DFT results

[r2SCAN] monoclinic In₂AsSb [C2/m], (100) surface, 13.5 Å thick film: density of states within about 0.2 eV of the Fermi energy = 0.500 states/eV per atom
[r2SCAN] rhombohedral Pt₂NiAg [R3̄m], (112̄0) surface, 5.5 Å thick film: density of states within about 0.2 eV of the Fermi energy = 0.592 states/eV per atom, degree of spin polarisation around E_F = -47.40 %, largest on-site spin moment = 1.265 Bohr magnetons
[r2SCAN+SOC] Pt2CuGa [I4/mmm], (100) surface, 6.0 Å film: density of states within about 0.2 eV of the Fermi energy = 0.388 states/eV per atom
[LDA] Ta₃Mo₄, (001) film, thickness ≈ 11 Å, indexed as {100} in the underlying cubic cell: density of states within about 0.2 eV of the Fermi energy = 1.542 states/eV per atom
[TM] tetragonal SrIrPdGa₂ [P4/nmm]: density of states within about 0.2 eV of the Fermi energy = 0.508 states/eV per atom
[HSE06] trigonal Ru₃Co₂ [P3̄m1]: density of states within about 0.2 eV of the Fermi energy = 0.554 states/eV per atom, degree of spin polarisation around E_F = -17.67 %, largest on-site spin moment = 2.121 Bohr magnetons
[PBEsol] orthorhombic Ag₅Al [Cmmm], (010) surface, 12.1 Å thick film (remark: doubtful): density of states within about 0.2 eV of the Fermi energy = 0.275 states/eV per atom
[HSEsol] Ba₅Mg₄Ga, (110) film, ~9 Å slab cut parallel to {110} of the cubic parent structure, with Sn occupying the outermost Ga sites: density of states within about 0.2 eV of the Fermi energy = 0.802 states/eV per atom